First-principles data

crystal & space group & case & method & remark & result \\
\hline
gaseous CaBr⁺ & - & singlet, cation of: calcium monobromide & ωB97X-D3(BJ) & - & r(Ca-Br) 2.456 Å \\
InGaZnO$_{4}$ & P2/m & V$_\text{Zn}$-W$_\text{In}$, Ga and Zn ordered in rows, charge +2, spin 1/2, on the In site with 6 O at a mean 2.19 Å, about C1 symmetry, nucleus: Zn with 4 O at 1.97 to 2.00 Å, 2.0 Å from the atom with the most spin & HSE06 & not fully relaxed; the isotropic part lacks core polarization & principal component of A(⁶⁷Zn) with the smallest absolute value -14.7 MHz; intermediate-magnitude principal value of the ⁶⁷Zn hyperfine tensor -15.0 MHz; principal component of A(⁶⁷Zn) with the largest absolute value -17.7 MHz \\